{"compound": "titanium diselenide (TiSe2)", "space_group": "P42/mnm, tetragonal", "method": "DFT-r2SCAN", "remark": "without LO-TO splitting", "top zone-centre optical mode [cm-1]": 313}
{"compound": "BaBi2O4", "space_group": "C2/m", "system": "at 4.5 GPa", "method": "r2SCAN+D3(BJ)", "remark": "without LO-TO splitting", "top zone-centre optical mode [cm-1]": 671}
{"compound": "Lu3HfPd4", "space_group": "Cm, monoclinic", "system": "-0.8% [001] uniaxial strain", "method": "DFT-PBEsol", "remark": "without LO-TO splitting", "top zone-centre optical mode [cm-1]": 167}
{"compound": "Rb3YI6", "space_group": "R-3, rhombohedral", "method": "DFT-HSE06", "remark": "without LO-TO splitting", "top zone-centre optical mode [cm-1]": 154}
{"compound": "Sn3Se4Te2", "space_group": "P-3m1", "method": "rVV10", "remark": "without LO-TO splitting", "top zone-centre optical mode [cm-1]": 206}
{"compound": "Cd3Mg3S2Se4", "space_group": "P3m1, trigonal", "method": "PET-OMat-S (machine-learned potential)", "remark": "without LO-TO splitting", "top zone-centre optical mode [cm-1]": 350}
{"compound": "AlBAs2", "space_group": "R3m, rhombohedral", "system": "-2% [1-100] uniaxial strain", "method": "CHGNet 0.3.0 (machine-learned potential)", "remark": "doubtful: it relaxed to a cell whose proportions differ from the given one's by over 8%; without LO-TO splitting", "top zone-centre optical mode [cm-1]": 470}
{"compound": "CdI2-type vanadium diiodide", "system": "-1.5% [1-100] uniaxial strain", "method": "r2SCAN+D3(BJ)", "remark": "without LO-TO splitting", "top zone-centre optical mode [cm-1]": 210}